Simulation summary

compound	case	method	remark	ionisation energy change ΔIE from the bare film (bulk band-edge reference, two-face average) [eV]
a free-standing (011) film of 8 cation layers cut from polar orthorhombic (Pca21) HfO2	polar axis c, with 3 HF taken up on each face per 37 Å² cell	r²SCAN+rVV10	not checked against measurements; the bare film is only metastable; sensitive to the arrangement of H	1.34
free-standing (110) slab of tetragonal (P42/nmc) ZrO$_{2}$ with 6 cation layers	orientation given for a 3.6 × 3.6 × 5.2 Å bulk cell, each surface with 1 NH in place of 1 O per 26 Å²	r²SCAN+rVV10	not checked against measurements; the bare film is only metastable; it may have no barrier to the lower form; sensitive to the arrangement of H; only metastable	-0.96
a free-standing (101) film of 6 cation layers cut from rutile (P42/mnm) GeO2	2×1 cell, with 2 × (O replaced by NH) on each face per 46 Å² cell	one-shot HSE06 on r²SCAN+rVV10 orbitals and geometries	not checked against measurements; sensitive to the arrangement of H	-0.43